monoclinic YAgSSe (#4) was studied in r²SCAN, where its directional harmonic mean hole mass ⟨1/mh*⟩⁻¹ equals 0.563 mₑ.
Within MS2, tetragonal CTe₂ (#136) (pressurized to 1.5 GPa) (remark: doubtful: the gap is so narrow that the bands may be inverted) is found to have a directional harmonic mean hole mass ⟨1/mh*⟩⁻¹ of 0.348 mₑ.